{"formula": "a-SiO₂ slab with a trimethylsilyloxy surface density of 2.1/nm² and a surface OH density of 2.1/nm²", "case": "etch step (*O)3Si(OSi(CH3)3) + HF(g) → (*O)3SiF + Si(CH3)3(OH)(g) (HF replacing OSi(CH3)3), scission of the 1.59 Å bond at the Si with starting Si-O bonds of 1.59, 1.61, 1.65 and 1.65 Å, in-plane cell area 1.45 nm²", "xc": "HSE06-D3(BJ)//r2SCAN+rVV10", "remark": "one patch of a glass that a learned potential made; one site of one small amorphous model; the product has a lower form", "calculated gap between the highest occupied and lowest unoccupied levels of the thin slab, surface states included, after the step and loss of any gaseous product [eV]": 6.50, "top of the slab's occupied states relative to vacuum at the end of the step, with any evolved gas removed [eV]": -7.89, "slab LUMO energy vs. vacuum after reaction, with any gas-phase product removed [eV]": -1.39}
{"formula": "β-Si₃N₄(0001) surface with 6.0 NH₂ groups and 6.0 NH groups per nm²", "case": "etch step (*N)2(*NH)Si(CH3) + HCl(g) → (*N)2(*NH)SiCl + CH4(g) (HCl replacing CH3), 1.50 nm² slab model", "xc": "HSE06-D3(BJ)//r2SCAN+rVV10", "calculated initial thin-slab band gap including surface states [eV]": 4.18, "E_HOMO (slab, before reaction, vs. vacuum) [eV]": -4.92, "slab LUMO energy vs. vacuum before the reaction step [eV]": -0.74, "calculated gap between the highest occupied and lowest unoccupied levels of the thin slab, surface states included, after the step and loss of any gaseous product [eV]": 4.36, "top of the slab's occupied states relative to vacuum at the end of the step, with any evolved gas removed [eV]": -5.13, "slab LUMO energy vs. vacuum after reaction, with any gas-phase product removed [eV]": -0.77}
{"formula": "Si₀.₅Ge₀.₅(100)-2×1 with one H saturating the dangling bond of each dimer atom", "case": "etch step (*Si)2(*SiH)GeH → the surface without it + GeH2(g) (GeH2 leaving, with its neighbour's H), at the Ge that starts bonded to H at 1.54, Si at 2.40, Si at 2.41 and Si at 2.44 Å, whose 2.41 Å bond breaks, whose 2.40 Å bond breaks, whose 2.44 Å bond breaks, 1.22 nm² cell", "xc": "HSE06-D3(BJ)//r2SCAN+rVV10", "remark": "its k-points omit Γ, so the gap may be too wide; one random arrangement of the alloy", "calculated initial thin-slab band gap including surface states [eV]": 2.07, "E_HOMO (slab, before reaction, vs. vacuum) [eV]": -5.26, "slab LUMO energy vs. vacuum before the reaction step [eV]": -3.19}
{"formula": "silicon (001)-2x1 passivated with chlorine except at the sites involved", "case": "reaction B(CH3)3(g) → B(CH3)2* + CH3* (dissociative adsorption) at the two atoms of one dimer (bare Si and bare Si), lateral cell size 2.36 nm²", "xc": "HSE06-D3(BJ)//r2SCAN+rVV10", "remark": "its k-points omit Γ, so the gap may be too wide", "calculated band gap of the thin slab before the reaction step (surface states included) [eV]": 1.56, "pre-reaction HOMO level of the slab relative to E_vac [eV]": -6.31, "energy of the slab's lowest unoccupied state relative to the vacuum level before reaction [eV]": -4.75, "calculated thin-slab band gap including surface states at the transition state [eV]": 1.82, "calculated E_gap (thin slab, incl. surface states, products adsorbed) [eV]": 2.29}